DFT results

| formula | space group | theory | calculated lowest direct bandgap [eV] |
|---|---|---|---|
| orthorhombic GeO (germanous oxide) | Pmn21 | evGW@r2SCAN | 2.926 |